Formula, Case, Functional, Remark, Distance from the attacked Al to the leaving O [Å], Distance from the attacked Al to the molecule's S [Å], Distance from the molecule's S to the transferred H [Å], Distance from the leaving O to the transferred H [Å]
amorphous Al2O3, "reaction Al-O + H2S → Al-SH + H-O of one molecule with one Al-O bond, at one 1.77 Å bond picked for a low transition state, with the attacked Al bonded to 4 O, and the leaving O to 3 Al at angles of 91° and 138° to the bond, in the product", r2SCAN+rVV10, a learned potential made the glass; other bonds change too; the attacked bond doesn't fully break, 1.89, 2.47, 2.34, 0.98